formula  case  theory  remark  result
[Pd(H2O)4]²⁺ + C2H7NO = [Pd(C2H7NO)(H2O)2]²⁺ + 2 H2O (aqueous)  ligand, in any protonation state: ethanolamine  ωB97M-V/SMD//B3LYP-D4 with 12 explicit outer waters plus a DLPNO-CCSD(T) correction found without them  the same calculation in ωB97M-V/SMD missed its lab check; the method's mean absolute error on like measurements is 2.3 log units; a structure keeps a stray imaginary mode  log10 of the binding constant at 25 °C 12.9
ligand substitution [Ni(H2O)6]²⁺ + CHN4⁻ ⇄ [Ni(CHN4)(H2O)5]⁺ + H2O in aqueous medium  ligand, in any protonation state: tetrazolate  PBE0-D3(BJ)/SMD//B3LYP-D4 with 12 explicit outer waters  the same calculation in ωB97M-V/SMD missed its lab check; the method's mean absolute error on like measurements is 2.2 log units  log10 of the binding constant at 25 °C 3.5
the aqueous equilibrium [In(C3H4N2)(H2O)5]³⁺ + C3H4N2 ⇌ [In(C3H4N2)2(H2O)4]³⁺ + H2O  ligand, in any protonation state: imidazole  ωB97M-V/C-PCM//B3LYP-D4 with no outer waters  the same calculation in ωB97M-V/SMD missed its lab check  log10 of the binding constant at 25 °C 6.5
[Ni(H2O)6]²⁺ + C3H10N2 = [Ni(C3H10N2)(H2O)4]²⁺ + 2 H2O (aqueous)  ligand, in any protonation state: 1,3-diaminopropane  LC-ωPBE-D3(BJ)/SMD//B3LYP-D4 with no outer waters  the same calculation in ωB97M-V/SMD missed its lab check; the method's mean absolute error on like measurements is 8.8 log units  log10 of the binding constant at 25 °C 16.6
aqueous 1:1 reaction of [Ru(H2O)6]³⁺ with the C4H2O4²⁻ anion yielding [Ru(C4H3O4)(OH)(H2O)4]⁺ plus H2O  ligand, in any protonation state: maleate  r2SCAN-D4/SMD//B3LYP-D4 with 12 explicit outer waters  the same calculation in ωB97M-V/SMD missed its lab check; the method's mean absolute error on like measurements is 1.9 log units  log10 of the binding constant at 25 °C 7.4
complex formation equilibrium C3H4N2 + [Pd(H2O)4]²⁺ ⇌ [Pd(C3H4N2)(H2O)3]²⁺ + H2O in aqueous medium  ligand, in any protonation state: imidazole  ωB97M-V/SMD//B3LYP-D4 with no outer waters  this method missed its lab check; the method's mean absolute error on like measurements is 8.1 log units  log10 of the binding constant at 25 °C 12.9; standard Gibbs energy of reaction at 25 °C -73.9 kJ/mol
ligand exchange [Mn(H2O)6]²⁺ + C2H3O2⁻ ⇄ [Mn(C2H3O2)(H2O)4]⁺ + 2 H2O in aqueous medium  ligand, in any protonation state: acetate  r2SCAN-D4/SMD//B3LYP-D4 with 12 explicit outer waters  the same calculation in ωB97M-V/SMD missed its lab check; the method's mean absolute error on like measurements is 1.9 log units; a structure keeps a stray imaginary mode  log10 of the binding constant at 25 °C 1.0
[Fe(NH3)2(H2O)4]³⁺(aq) + NH3(aq) ⇌ [Fe(NH3)3(H2O)3]³⁺(aq) + H2O  -  ωB97M-V/C-PCM//B3LYP-D4 with no outer waters  the same calculation in ωB97M-V/SMD missed its lab check  log10 of the binding constant at 25 °C 7.2
complex formation equilibrium CH4N2S + [Zn(H2O)6]²⁺ ⇌ [Zn(CH4N2S)(H2O)5]²⁺ + H2O in aqueous medium  ligand, in any protonation state: thiourea  r2SCAN-D4/SMD//B3LYP-D4 with no outer waters  the same calculation in ωB97M-V/SMD missed its lab check; the method's mean absolute error on like measurements is 8.8 log units  log10 of the binding constant at 25 °C -0.3
the aqueous equilibrium [Hg(H2O)6]²⁺ + C3H4N2 ⇌ [Hg(C3H4N2)(H2O)5]²⁺ + H2O  ligand, in any protonation state: imidazole  ωB97M-V/SMD//B3LYP-D4 with 12 explicit outer waters plus a DLPNO-CCSD(T) correction found without them  the same calculation in ωB97M-V/SMD missed its lab check; the method's mean absolute error on like measurements is 2.3 log units  log10 of the binding constant at 25 °C 9.1
the aqueous equilibrium [Hg(H2O)6]²⁺ + C2O4²⁻ ⇌ [Hg(C2O4)(H2O)3] + 3 H2O  ligand, in any protonation state: oxalate  r2SCAN-D4/SMD//B3LYP-D4 with 12 explicit outer waters  the same calculation in ωB97M-V/SMD missed its lab check; the method's mean absolute error on like measurements is 1.9 log units  log10 of the binding constant at 25 °C 7.5
aqueous equilibrium [Al(H2O)6]³⁺ + C6H6NO6³⁻ ⇌ [Al(C6H6NO6)(H2O)2] + 4 H2O  ligand, in any protonation state: nitrilotriacetate  r2SCAN-D4/SMD//B3LYP-D4 with no outer waters  the same calculation in ωB97M-V/SMD missed its lab check; the method's mean absolute error on like measurements is 8.8 log units  log10 of the binding constant at 25 °C 44.9
the aqueous equilibrium [Ag(NH3)(H2O)3]⁺ + NH3 ⇌ [Ag(NH3)2]⁺ + 3 H2O  -  PBE0-D3(BJ)/SMD//B3LYP-D4 with no outer waters  the same calculation in ωB97M-V/SMD missed its lab check; the method's mean absolute error on like measurements is 8.8 log units  log10 of the binding constant at 25 °C 11.2
the aqueous equilibrium [Cu(H2O)4]⁺ + C3H6NO2⁻ ⇌ [Cu(C3H6NO2)(H2O)] + 3 H2O  ligand, in any protonation state: β-alaninate  DLPNO-CCSD(T)/CBS//B3LYP-D4 plus ωB97M-V/SMD solvation with no outer waters  the same calculation in ωB97M-V/SMD missed its lab check; the method's mean absolute error on like measurements is 9.5 log units  log10 of the binding constant at 25 °C 14.6
complex formation equilibrium C3H4N2 + [Pt(H2O)4]²⁺ ⇌ [Pt(C3H4N2)(H2O)3]²⁺ + H2O in aqueous medium  ligand, in any protonation state: pyrazole  ωB97M-V/SMD//B3LYP-D4 with 12 explicit outer waters plus a DLPNO-CCSD(T) correction found without them  the same calculation in ωB97M-V/SMD missed its lab check; the method's mean absolute error on like measurements is 2.3 log units  log10 of the binding constant at 25 °C 12.6
the aqueous equilibrium [Au(H2O)4]³⁺ + C2O4²⁻ ⇌ [Au(C2O4)(H2O)2]⁺ + 2 H2O  ligand, in any protonation state: oxalate  PBE0-D3(BJ)/SMD//B3LYP-D4 with 12 explicit outer waters  the same calculation in ωB97M-V/SMD missed its lab check; the method's mean absolute error on like measurements is 2.2 log units  log10 of the binding constant at 25 °C 13.8
reaction [Ag(H2O)4]⁺ + C6H5N3 ⇌ [Ag(C6H5N3)(H2O)3]⁺ + H2O in aqueous solution  ligand, in any protonation state: benzotriazole  PBE0-D3(BJ)/SMD//B3LYP-D4 with 12 explicit outer waters  the same calculation in ωB97M-V/SMD missed its lab check; the method's mean absolute error on like measurements is 2.2 log units  log10 of the binding constant at 25 °C 0.9
[Al(H2O)6]³⁺(aq) + C6H15NO3(aq) ⇌ [Al(C6H16NO3)(OH)(H2O)4]³⁺(aq) + H2O  ligand, in any protonation state: triethanolamine  ωB97M-V/C-PCM//B3LYP-D4 with no outer waters  the same calculation in ωB97M-V/SMD missed its lab check  log10 of the binding constant at 25 °C 14.5
[Ru(H2O)6]³⁺(aq) + C2H4NO2⁻(aq) ⇌ [Ru(C2H4NO2)(H2O)4]²⁺(aq) + 2 H2O  ligand, in any protonation state: glycinate  PBE0-D3(BJ)/SMD//B3LYP-D4 with no outer waters  the same calculation in ωB97M-V/SMD missed its lab check; the method's mean absolute error on like measurements is 8.8 log units  log10 of the binding constant at 25 °C 30.2
[Fe(H2O)6]³⁺ + CHO2⁻ ⇌ [Fe(CHO2)(H2O)5]²⁺ + H2O in water  ligand, in any protonation state: formate  ωB97M-V/SMD//B3LYP-D4 with 12 explicit outer waters  this method missed its lab check; the method's mean absolute error on like measurements is 1.8 log units  log10 of the binding constant at 25 °C 5.2; standard Gibbs energy of reaction at 25 °C -30.0 kJ/mol
ligand substitution [Co(H2O)6]²⁺ + CHN4⁻ ⇄ [Co(CHN4)(H2O)5]⁺ + H2O in aqueous medium  ligand, in any protonation state: tetrazolate  r2SCAN-D4/SMD//B3LYP-D4 with no outer waters  the same calculation in ωB97M-V/SMD missed its lab check; the method's mean absolute error on like measurements is 8.8 log units  log10 of the binding constant at 25 °C 6.6
reaction [TiF4(H2O)2]⁻ + F⁻ ⇌ [TiF5(H2O)]²⁻ + H2O in aqueous solution  -  r2SCAN-D4/SMD//B3LYP-D4 with no outer waters  the same calculation in ωB97M-V/SMD missed its lab check; the method's mean absolute error on like measurements is 8.8 log units  log10 of the binding constant at 25 °C 9.5
[In(H2O)6]³⁺(aq) + C3H4N2(aq) ⇌ [In(C3H4N2)(H2O)5]³⁺(aq) + H2O  ligand, in any protonation state: imidazole  r2SCAN-D4/SMD//B3LYP-D4 with no outer waters  the same calculation in ωB97M-V/SMD missed its lab check; the method's mean absolute error on like measurements is 8.8 log units  log10 of the binding constant at 25 °C 6.3
[Ru(H2O)6]³⁺ + HO2⁻ ⇌ [Ru(HO2)(H2O)5]²⁺ + H2O in water  ligand, in any protonation state: peroxide  ωB97M-V/SMD//B3LYP-D4 with no outer waters  this method missed its lab check; the method's mean absolute error on like measurements is 8.1 log units  log10 of the binding constant at 25 °C 29.2; standard Gibbs energy of reaction at 25 °C -166.7 kJ/mol